Calculated properties

Compound  Case  Theory  Remark  Maxwellian-averaged ionization rate coefficient at an electron temperature of 2 eV [m³/s]  Maxwellian-averaged ionization rate coefficient at an electron temperature of 3 eV [m³/s]  Maxwellian-averaged ionization rate coefficient at an electron temperature of 5 eV [m³/s]  Maxwellian-averaged ionization rate coefficient at an electron temperature of 10 eV [m³/s]
gaseous SiMe3(tBu)  name: (tert-butyl)trimethylsilane  binary-encounter-Bethe (BEB) theory on G0W0 levels//ωB97X-D3(BJ)  not checked against measurements  4.9e-16  4.5e-15  3.2e-14  1.7e-13